First-principles data

* zinc-blende SiGe (space group F-43m), at 3 GPa: HSE06+BSE 589 nm refractive index with excitonic contributions included 4.499
* Mg2ZnO3 (space group I4/mmm, No. 139), +1.2% uniaxial strain along [110]: G0W0+BSE 589 nm refractive index with excitonic contributions included 1.866
* SrHOI (space group P63mc, No. 186): HSE06+BSE 589 nm refractive index with excitonic contributions included 2.007
* Ca2ThS4 (space group Cmmm, No. 65): HSE06+BSE 589 nm refractive index with excitonic contributions included 2.439
* C (space group Fd-3m), +4.5% shear strain between [110] and [001]: HSE06+BSE 589 nm refractive index with excitonic contributions included 2.518; vs observed: unstrained C (diamond, Fd-3m): refractive index = 2.4195 (at 589 nm)
* Ag4Cl3Br (space group Pm-3m): HSE06+BSE 589 nm refractive index with excitonic contributions included 2.259
* GaAlN2 (space group I-42d, No. 122), +2.4% biaxial strain in the (100) plane: HSE06+BSE 589 nm refractive index with excitonic contributions included 2.275
* YIn2AlN4 (space group I-4), on the lattice of ScIn2AlN4: HSE06+BSE 589 nm refractive index with excitonic contributions included 2.628
* monoclinic hafnium oxide (space group P21/c, No. 14), +3% uniaxial strain along [001], other dimensions held: G0W0+BSE 589 nm refractive index with excitonic contributions included 2.169; vs observed: HfO2 (monoclinic, P21/c): refractive index = 1.88 (film, at 630 nm, sputtered 120 min, 410 nm thick, spectrophotometry)
* HZO (space group Pmmn, No. 59), 2 + 2 superlattice: HSE06+BSE 589 nm refractive index with excitonic contributions included 2.306
* Sr3ZnO4 (space group Cmmm): HSE06+BSE 589 nm refractive index with excitonic contributions included 2.137
* LuHfSbO6 (space group P312, No. 149), on the lattice of LaHfSbO6: HSE06+BSE 589 nm refractive index with excitonic contributions included 2.099
* B3 magnesium selenide, at 1 GPa: HSE06+BSE 589 nm refractive index with excitonic contributions included 2.439; vs observed: MgSe (phase not stated) at ambient pressure: refractive index = 2.44 (at 589 nm)
* BaGaAlSe4 (space group P4/nbm): HSE06+BSE 589 nm refractive index with excitonic contributions included 2.601
* zinc-blende GaN (space group F-43m), +3% shear strain between [110] and [001]: HSE06+BSE 589 nm refractive index with excitonic contributions included 2.550; vs observed: unstrained GaN (cubic, F-43m): refractive index = 2.312 (extrapolated to infinite wavelength)
* YCd2SbO6 (space group R3, No. 146): HSE06+BSE 589 nm refractive index with excitonic contributions included 2.128